Simulation summary

1. IrCd2 [Fm-3m], using the IrIn2 cell parameters: PBEsol lowest optical phonon at the zone centre (negative if imaginary) 133.1 cm⁻¹
2. K2CaTa2O7 [I4/mmm]: r2SCAN+D3(BJ) lowest optical phonon at the zone centre (negative if imaginary) -76.97 cm⁻¹, mean electronic relative permittivity 3.843, long-wavelength refractive index (mean over directions) 1.960, birefringence (extraordinary less ordinary index) -0.099
3. Ca3SnF2 [Cmcm]: r2SCAN+D3(BJ) lowest optical phonon at the zone centre (negative if imaginary) 49.58 cm⁻¹
4. WIrTiAl [F-43m]: r2SCAN lowest optical phonon at the zone centre (negative if imaginary) 126.1 cm⁻¹
5. Y2ScInN4 [Cmmm], under biaxial strain of +2.4% in the (001) plane: PBEsol lowest optical phonon at the zone centre (negative if imaginary) -36.84 cm⁻¹
6. cubic antiperovskite Ba3SnO: r2SCAN lowest optical phonon at the zone centre (negative if imaginary) 45.01 cm⁻¹
7. TaNb2MoCo2 [Fmm2]: PBEsol lowest optical phonon at the zone centre (negative if imaginary) 120.6 cm⁻¹, electron-phonon coupling constant λ 0.518, electrons' mean free path at 300 K 2.511 nm
8. In6P2AsSb3 [P3m1]: PBEsol lowest optical phonon at the zone centre (negative if imaginary) 23.60 cm⁻¹
9. SiGe [P63mc]: HSE06 lowest optical phonon at the zone centre (negative if imaginary) 54.15 cm⁻¹
10. NiSnSb [F-43m]: N12 lowest optical phonon at the zone centre (negative if imaginary) 127.3 cm⁻¹
11. AgGaSSe [C2/m], using the InGaSSe cell parameters: r2SCAN+rVV10 lowest optical phonon at the zone centre (negative if imaginary) -27.25 cm⁻¹
12. cubic calcium hexafluorozirconate: r2SCAN lowest optical phonon at the zone centre (negative if imaginary) 18.71 cm⁻¹